DFT results

formula	symmetry	functional	remark	elastic Debye temperature [K]
BeCdHg2Te4	#82	GGA-PBEsol	-	172.5
B5P4Sb	Imm2	PET-OMAD-S (machine-learned potential)	-	756.6
AgO2Pb	#123	HSE	-	281.8
S3TeZn4	#121	GGA-PBEsol	-	307.9
Li2S4SiZn	#121	vdW-DF2	-	382.6
Mo4Si3Ge	C2/m	GGA-PBEsol	doubtful: it relaxed to a cell whose proportions differ from the given one's by over 8%	447.1
GaScZr	#107	HSE	-	350.2
ClS2TlZr	#11	HISS	-	176.6